First-principles data

PBEsol ΔSCF on HSE06 geometries run on SiO₂/4H-SiC(11-20), C atom (bonded to 3 Si at 1.84 to 1.85 Å; 2.3 Å from the defect's centre; 2.2 Å into the 4H-SiC from the interface) at a Si vacancy with added 2 H (charge -1; spin moment 1 μB; 2.1 Å into the 4H-SiC from the interface) in a stack (remark: atoms' shifts narrowly missed their lab check; one small model of the interface; includes a move of the unpaired electrons, which photoemission may not show) finished: final-state shift ΔE_final(C 1s) vs. the mean line inside defect-free 4H-SiC = -1.03 eV